Computed values

crystal	case	method	remark	result
reaction Al(Cp)* → Al* + (Cp)* on Al-terminated θ-CuAl2(001) precovered with 10.9 Al per nm²	in-plane cell area 1.46 nm²	harmonic transition-state theory on RPBE//rev-vdW-DF2	-	log10 of the reactive sticking coefficient at 300 °C -1.8
bond scission in HCOOH* to give HCO* and OH* on Rh(111) with a pre-existing CH<sub>2</sub>CHCH<sub>2</sub> adlayer of density 3.0 nm⁻²	in-plane cell area 1.01 nm²	harmonic transition-state theory on RPBE//rev-vdW-DF2	any barrier to entering the layer is left out	log10 of the reactive uptake coefficient at 300 °C, excluding site blocking by the layer -13.7
CH<sub>3</sub>CH(CH<sub>3</sub>)OH(ad) → CH<sub>3</sub>CH(CH<sub>3</sub>)O(ad) + H(ad) on EtCp/Ru(0001) (EtCp precoverage 1.9 × 10¹⁴ cm⁻²)	in-plane cell area 1.59 nm²	harmonic transition-state theory on rev-vdW-DF2	this method missed its lab check on clean surfaces' barriers; any barrier to entering the layer is left out; may be too fast, as any rise to the separated fragments isn't counted	log10 of the reactive uptake coefficient at 300 °C, excluding site blocking by the layer -0.3
CH<sub>3</sub>OH(a) → CH<sub>2</sub>OH(a) + H(a) on the Mo(110) surface with a preadsorbed fluorine density of 7.1 atoms/nm²	in-plane cell area 1.12 nm²	harmonic transition-state theory on RPBE//rev-vdW-DF2	the barrier may be too high, as the path starts above the reactants' lowest state; the layer rearranges into a higher form than its reference, and a lower one may exist; any barrier to entering the layer is left out	log10 of the reactive uptake coefficient at 300 °C, excluding site blocking by the layer -12.9
dissociation of adsorbed MoOCl<sub>4</sub> into adsorbed MoCl<sub>4</sub> and O on Mo-covered, Si-terminated tetragonal MoSi<sub>2</sub>(112) (19.4 Mo nm⁻²)	in-plane cell area 1.24 nm²	harmonic transition-state theory on r²SCAN+rVV10//rev-vdW-DF2	the same calculation in rev-vdW-DF2 missed its lab check on clean surfaces' barriers; the barrier may be far too high, as the path may not begin at the reactant's lowest pose; the surface itself rearranges; the layer rearranges into a lower form than its reference; only an estimate, as no saddle converged; may be too fast, as any rise to the separated fragments isn't counted	log10 of the reactive sticking coefficient at 300 °C 0.0
NH<sub>3</sub>(ad) → NH<sub>2</sub>(ad) + H(ad) on EtCp/Ir(111) (EtCp precoverage 1.2 × 10¹⁴ cm⁻²)	in-plane cell area 1.61 nm²	harmonic transition-state theory on RPBE//rev-vdW-DF2	any barrier to entering the layer is left out	log10 of the reactive uptake coefficient at 300 °C, excluding site blocking by the layer -9.0
the reaction SiH4* → SiH3* + H* on Si-terminated C54-TiSi2(111) precovered with 10.3 Cl per nm²	1.36 nm² cell	harmonic transition-state theory on optB88-vdW//rev-vdW-DF2	the same calculation in rev-vdW-DF2 missed its lab check on clean surfaces' barriers; the layer has a lower arrangement that the search missed; the surface itself rearranges; counts from the reactant's rearranged layer; the top may be too high, as its layer is in a higher form than the reactant's; may include a further rebuilding of the surface	log10 of the reactive uptake coefficient at 300 °C, excluding site blocking by the layer -11.1